First-principles data

Compound; System; Functional; Remark; C 1s binding energy (referenced to the vacuum level of the adsorbate-free surface, calibrated to one measured line) [eV]
amorphous SiO2 with 4.1 OH per nm²; "C atom (in C2F3O2; bonded to 3 F and C) of the adsorbed product of the step OH* + CF3COOH → O2CCF3* + H2O, coverage 0.69 per nm²"; r2SCAN ΔSCF on r2SCAN+rVV10 geometries; "its lab check passed, but had no case like this; one small patch, and a learned potential made the glass; the surface is metastable, as it has a lower form; the product may have lower forms"; 298.49